DFT results

clean RuAl(110) slab, surface Ru atom (bonded to 6 Al and 4 Ru, and to Ru of the adsorbate; 0.1 Å above the adsorbate-free surface's top heavy atom; Ru-Al 2.56 to 2.66 Å, Ru-Ru 2.97 to 3.07 Å, Ru-adsorbate Ru 2.35 Å) beside intact adsorbed (benzene)(1,3-cyclohexadiene)ruthenium, θ = 1.00 nm⁻² / RPBE ΔSCF on r2SCAN+rVV10 geometries (remark: its lab check passed, but had no case like this; partly dissociated, with a bond stretched by over 18%; at best metastable, as a reacted form is lower) / Ru 3d5/2 binding energy shift relative to the substrate peak 0.38 eV